bare Cu(111), reaction Hf(NMe2)4 → C8H23HfN4* + H* (by C-H scission; Hf(NMe2)4 = tetrakis(dimethylamido)hafnium) at a full inhibitor layer of methanethiol (bound by MeSH → CH3S* + ½ H2; 6.1 per nm²), less one molecule per cell,, 1.48 nm² cell / optB88-vdW//r2SCAN+rVV10 (remark: not checked against measurements; a product has no bond to the surface, and might desorb; the inhibitors move aside, over an unknown barrier) / ΔE_rxn (separated reactants → adsorbed products): -0.12 eV
amorphous Ta2O5 with 4.7 OH per nm², reaction O-H* + HfCl4 → O-HfCl3* + HCl at a full inhibitor layer of acetylacetone (enol) (bound by Hacac + OH* → C5H7O2* + H2O; 3.1 per nm²), less one molecule per cell,, 1.27 nm² cell / rev-vdW-DF2//r2SCAN+rVV10 (remark: not checked against measurements; one patch of a glass that a learned potential made; the slab has a lower form) / ΔE_rxn (separated reactants → adsorbed products): -1.64 eV / ΔE_rxn (separated reactants → separated products): -1.31 eV
hydroxylated monoclinic ZrO2(-111) with 4.5 bridging OH nm⁻², reaction Mo(C6H6)2 → Mo(C6H6)* + C6H6, 1.33 nm² cell / HSE06-D3(BJ)//r2SCAN+rVV10 (remark: not checked against measurements; a structure isn't fully relaxed) / ΔE_rxn (separated reactants → separated products): -0.38 eV
dissociation of adsorbed CHNH2 into adsorbed CHNH and adsorbed H on the Ru/Si-terminated (110) surface of CsCl-type RuSi / rev-vdW-DF2 (remark: not checked against measurements) / ΔE_rxn (species adsorbed separately): 0.13 eV
otherwise H-terminated diamond (111) surface, reaction C2H4(g) → C2H4* (addition to dangling bonds; one C atom bonds to each site) at two neighbouring top atoms (bare C and bare C), 0.88 nm² cell / r2SCAN+rVV10 (remark: not checked against measurements; a structure isn't fully relaxed; its electronic state is in doubt) / E_rxn (product vs. separated reactants): -3.96 eV
hydrogenation of hfac* by N2H4* to hfacH* and NH2NH* on Rh(111), Hhfac: hexafluoroacetylacetone (enol), hfac: hexafluoroacetylacetonate / rev-vdW-DF2 (remark: not checked against measurements) / ΔE_rxn (species adsorbed separately): -0.34 eV
amorphous HfO2 with 6.7 OH per nm², reaction [C4H9S]* + HfCl4 → Cl* + [C4H9S]HfCl3 at a full inhibitor layer of butanethiol (bound by BuSH + OH* → C4H9S* + H2O; 3.3 per nm²), less one molecule per cell,, 1.19 nm² cell / rev-vdW-DF2//r2SCAN+rVV10 (remark: not checked against measurements; one patch of a glass that a learned potential made; the separated products may be too high) / ΔE_rxn (separated reactants → separated products): 0.52 eV
the reaction Al(N(CH3)2)(acac)* → Al(N(CH3)2)* + acac* on Al/Rh-terminated RhAl(110), acac: acetylacetonate / RPBE//rev-vdW-DF2 (remark: this method puts whole depositions too far uphill) / ΔE_rxn (species adsorbed separately): 1.44 eV
amorphous SiO2 with 4.1 OH per nm², reaction [C4H10O2Si]H* + MoCl5 → [C4H10O2Si]MoCl4* + HCl at a full inhibitor layer of butyltrihydroxysilane (bound by Si(nBu)(OH)3 + H* → SiC4H11O2* + H2O; 2.8 per nm²), 1.45 nm² cell / optB88-vdW//r2SCAN+rVV10 (remark: not checked against measurements; one patch of a glass that a learned potential made; the slab has a lower form) / ΔE_rxn (separated reactants → adsorbed products): -0.75 eV
*MoCl4 + *H → *MoCl3 + *HCl on Mo(110) / r2SCAN+rVV10//rev-vdW-DF2 (remark: this method puts whole depositions too far uphill) / ΔE_rxn (species adsorbed separately): 2.93 eV
chlorine transfer from adsorbed SiCl2CH3 to the Si-terminated TiSi(210) surface (b < c < a setting) to form adsorbed SiClCH3 / rev-vdW-DF2 (remark: not checked against measurements) / ΔE_rxn (species adsorbed separately): 0.02 eV
*Ir(CH2CHCH2)3 + *O → *Ir(CH2CHCH2)2 + *CH2CH(CH2)O on Ir(111) / r2SCAN+rVV10//rev-vdW-DF2 (remark: this method puts whole depositions too far uphill) / ΔE_rxn (species adsorbed separately): -3.05 eV
reaction Ru(dmbd)(CO)3* → Ru(dmbd)(CO)2* + CO* on Ru(10-11), dmbd: 2,3-dimethylbutadiene / RPBE//rev-vdW-DF2 (remark: this method puts whole depositions too far uphill) / ΔE_rxn (species adsorbed separately): -0.86 eV
clean TiN (100) facet, reaction InMe3 → C3H8In* + H* (by C-H scission, on the surface's metal atoms; InMe3 = trimethylindium), 1.16 nm² cell / RPBE//r2SCAN+rVV10 (remark: not checked against measurements) / ΔE_rxn (separated reactants → adsorbed products): 1.40 eV
reaction SiCl4(a) → SiCl3(a) + Cl(a) on PtSi(011), Si termination, b < a < c axis convention / r2SCAN+rVV10//rev-vdW-DF2 (remark: not checked against measurements) / ΔE_rxn (species adsorbed separately): -1.73 eV
clean Pt(111), reaction Hf(NMe2)4 → C8H23HfN4* + H* (by C-H scission; Hf(NMe2)4 = tetrakis(dimethylamido)hafnium) at a full inhibitor layer of butanethiol (bound by BuSH → C4H9S* + ½ H2; 5.4 per nm²), 1.67 nm² cell / optB88-vdW//r2SCAN+rVV10 (remark: not checked against measurements; a product has no bond to the surface, and might desorb; a surface atom is drawn up, over an unknown barrier) / ΔE_rxn (separated reactants → adsorbed products): 1.13 eV
Si(100)-(2×1):H with one H per dimer atom, reaction HfCpCl3 → Hf(C5H5)Cl2* + Cl* (opening one of the surface's Si-Si bonds; HfCpCl3 = trichloro(cyclopentadienyl)hafnium), 1.18 nm² cell / optB88-vdW//r2SCAN+rVV10 (remark: not checked against measurements) / ΔE_rxn (separated reactants → adsorbed products): 0.29 eV
hydroxylated α-Al2O3(0001) surface (15.3 bridging OH nm⁻²), reaction O-H* + O-AlMe2* → (O)2AlMe* + CH4 (later ligand exchange; following O-H* + AlMe3 → O-AlMe2* + CH4; the grafted Al is bonded to one O and one OH of the surface), 1.37 nm² cell / ωB97M-V//r2SCAN+rVV10 (remark: not checked against measurements) / reaction energy with products at infinite separation: -1.01 eV / E_rxn, adsorbed final state, no desorption: -1.20 eV / desorption energy E_des (gaseous product): 0.19 eV
reaction HCO(a) → CO(a) + H(a) on IrSi(011), Si termination, b < a < c axis convention / optB88-vdW//rev-vdW-DF2 (remark: not checked against measurements) / ΔE_rxn (species adsorbed separately): -0.07 eV
Al(C2H5)2I(a) → Al(C2H5)2(a) + I(a) on the Al-terminated (001) face of θ-CuAl2 / RPBE//rev-vdW-DF2 (remark: this method puts whole depositions too far uphill) / ΔE_rxn (species adsorbed separately): 0.28 eV
bare W(110), reaction Mo(cht)(CO)3 → C10H7MoO3* + H* (by C-H scission; Mo(cht)(CO)3 = tricarbonyl(cycloheptatriene)molybdenum) at a full inhibitor layer of 3-hexyne (bound by hexyne → C6H9* + ½ H2; 3.4 per nm²), 1.48 nm² cell / rev-vdW-DF2//r2SCAN+rVV10 (remark: not checked against measurements) / ΔE_rxn (separated reactants → adsorbed products): 2.19 eV
CH2C(CH2)NCCHN* → CH2C(CH2)NC* + HCN* reaction on nickel-terminated δ-Ni2Si(100) (axes b < a < c) / r2SCAN+rVV10//rev-vdW-DF2 (remark: not checked against measurements) / ΔE_rxn (species adsorbed separately): 0.15 eV
surface reaction NiCl2(ads) + SiI3(ads) → NiCl(ads) + SiClI3(ads) on Si-terminated NiSi2(111) / optB88-vdW//rev-vdW-DF2 (remark: this method puts whole depositions too far uphill) / ΔE_rxn (species adsorbed separately): 0.42 eV
reaction Ti(CH2)* → Ti* + CH2* on Si-terminated C49-TiSi2(021) (axes a < c < b) / optB88-vdW//rev-vdW-DF2 (remark: this method puts whole depositions too far uphill) / ΔE_rxn (species adsorbed separately): -0.06 eV
unpassivated clean AlN(10-10) surface, reaction Sc (adatom) + Al (top layer) → Sc (top layer) + Al (adatom) (an adatom's exchange into the top layer), 1.23 nm² cell / RPBE//r2SCAN+rVV10 (remark: not checked against measurements) / reaction energy (ΔE_rxn): -0.34 eV / ΔE_rxn, product at the best site found: -0.43 eV
reaction chain-C6* → 2 CCC* on Al/Sc-terminated Al3Sc(111), chain-C6: a chain of bare carbon atoms / RPBE//rev-vdW-DF2 (remark: not checked against measurements) / ΔE_rxn (species adsorbed separately): -0.02 eV
non-crystalline Si3N4 with 4.3 surface NH2 and 4.3 surface NH per square nanometer, reaction N-H* + MoO2Br2 → N-MoO2Br* + HBr at a full inhibitor layer of acetylacetone (enol) (bound by Hacac + NH2* → C5H7O2* + NH3; 3.4 per nm²), less one molecule per cell,, 1.16 nm² cell / optB88-vdW//r2SCAN+rVV10 (remark: not checked against measurements; its edge-sharing tetrahedra may be unusually reactive; one patch of a glass that a learned potential made; the slab has a lower form) / ΔE_rxn (separated reactants → separated products): 0.50 eV
surface reaction Al(Me-amd)I(ads) → AlI(ads) + Me-amd(ads) on CoAl(110) with mixed Al/Co termination, Me-amd: N,N'-dimethylacetamidinate / optB88-vdW//rev-vdW-DF2 (remark: this method puts whole depositions too far uphill; a bond is so stretched that an adsorbate may be little more than its pieces) / ΔE_rxn (species adsorbed separately): 0.71 eV
wurtzite ZnO(0001) with a bridging hydroxyl coverage of 5.6 OH/nm², reaction O-H* + SiH3(NiPr2) → O-SiH3* + HNiPr2 (first ligand exchange), 1.08 nm² cell / rev-vdW-DF2//r2SCAN+rVV10 (remark: not checked against measurements; the polar slab has an unscreened field) / ΔE_rxn from the separated reactants to the separated products: -0.14 eV / reaction energy ΔE, separated reactants → separated products, at the most favorable site found: -0.89 eV / E_rxn with the gaseous product still adsorbed, relative to the separated reactants: -1.12 eV / desorption energy E_des (gaseous product): 0.98 eV